{"compound": "LiCdBiF6", "space_group": "P3", "method": "r2SCAN", "hole eff. mass (directional harmonic avg.) [m₀]": 1.675}
{"compound": "VZn3", "space_group": "P63/mmc, hexagonal", "method": "r2SCAN", "total magnetic moment per atom [μ_B/atom]": 0.3}
{"compound": "NaAgBe2Sb2", "space_group": "C2/m", "method": "r2SCAN", "remark": "doubtful: this method may have relaxed the cell to another structure than the given one", "volume [A^3/atom]": 21}
{"compound": "Ti3Nb2AlRu6", "space_group": "C2/m, monoclinic", "method": "HISS", "volume [A^3/atom]": 14}
{"compound": "Mg4SiGe3N8", "space_group": "P1", "method": "r2SCAN", "hole eff. mass (directional harmonic avg.) [m₀]": 1.790, "highest zone-center phonon frequency of the computed cell [cm^-1]": 860.7, "enthalpy of mixing ΔH_mix from the Pna21 end members MgSiN2 and MgGeN2 [meV atom⁻¹]": 3.733}
{"compound": "K2CaSnGeS4", "space_group": "Cm", "method": "SevenNet-0+D3(BJ) (machine-learned potential)", "volume [A^3/atom]": 25}
{"compound": "Ir2NiSi6", "space_group": "P-3m1, trigonal", "system": "lattice fixed to that of Co2NiSi6", "method": "r2SCAN", "avg. NN distance r_NN [Å]": 2.275, "average Ir-site bond length (8 nearest neighbors) [Å]": 2.334}
{"compound": "Mg2NiO3", "space_group": "Immm, orthorhombic", "method": "r2SCAN", "volume [A^3/atom]": 9}